Computed values

Within transition-state theory on HSE06-D3(BJ)//r2SCAN+rVV10, the reaction O-H* + SiCl4 + NH3 → O-SiCl3* + NH3·HCl (first ligand exchange) on α-cristobalite SiO2(101) with 4.9 single silanols per nm² (1.63 nm² cell) (remark: r2SCAN+rVV10 missed its lab check on barriers) is found to have a log_10 k(100 °C) for barrier crossing by the adsorbed reactant (k in s⁻¹) of 6.3, a log_10 k(200 °C) for barrier crossing by the adsorbed reactant (k in s⁻¹) of 7.3, a log_10 k(300 °C) for barrier crossing by the adsorbed reactant (k in s⁻¹) of 7.9 and a log_10 k(400 °C) for barrier crossing by the adsorbed reactant (k in s⁻¹) of 8.4.

Within DFT-r2SCAN, an O atom (neighbours Zn at 1.90 Å (which has 2 O), Zn at 1.99 Å (4 O), In at 2.21 Å (6 O); 2.29 Å from the defect) at an O vacancy holding one H (charge 0; as H on metal; the missing O was bonded to 1 In and 3 Zn; nearest metals Zn at 1.8 Å, Zn at 1.9 Å, In at 2.1 Å, Zn at 2.3 Å and Zn at 3.4 Å) in low-density a-InGaZnO<sub>4</sub> (ρ = 4.75 g/cm³) (remark: not checked against measurements; a learned potential made the glass; this form is never the stable one in HSE06) is found to have a Fermi contact coupling A<sub>iso</sub> of ¹⁷O of -50.4 MHz, a principal ¹⁷O hyperfine coupling constant of smallest magnitude of -37.2 MHz, a principal ¹⁷O hyperfine coupling constant of intermediate magnitude of -37.8 MHz and a ¹⁷O HFC tensor principal value of greatest magnitude of -76.1 MHz.

Ir on Ti's site in tetragonal SrTiO3 in I4/mcm (net spin 2 μB at charge +1 and 1 μB at charge 0) was studied in DD-r2SCAN (remark: the carrier changes its orbital on the way; depends on the cell's size; may include a distortion of the host itself; from an extrapolated curve; such barriers missed their lab check, and real ones can be far lower), where its classical activation energy for electron capture at charge +1, from the CC diagram equals 0.30 eV and its classical thermal barrier for hole capture from the 1D configuration-coordinate model, starting charge state 0 equals 0.28 eV.

the reaction Al(N(CH3)2)3* → Al(N(CH3)2)2* + N(CH3)2* on Al/Ni-terminated NiAl(110) precovered with 3.0 (EtCp) per nm² (1.64 nm² cell) was studied in rev-vdW-DF2 (remark: this method missed its lab check on clean surfaces' barriers; the layer rearranges into a higher form than its reference, and a lower one may exist; it binds differently on the clean surface), where its coverage-induced shift of the transition-state energy from its clean-surface value, both relative to the gas phase equals 3.08 eV.